Calculated properties

formula	case	theory	remark	Ti 2p3/2 binding energy shift relative to the substrate peak [eV]
pristine (001) facet of C54-type TiSi2	surface Ti atom (bonded to H and 8 Si, and to C and Ga of the adsorbate; 0.1 Å above the adsorbate-free surface's top heavy atom) beside intact adsorbed GaEt3, surface concentration Γ = 0.64 nm⁻²	PBEsol ΔSCF on r2SCAN+rVV10 geometries	its lab check passed, but had no case like this; the thin slab distorts; the surface is metastable, as it has a lower form; at best metastable, as a reacted form is lower	0.67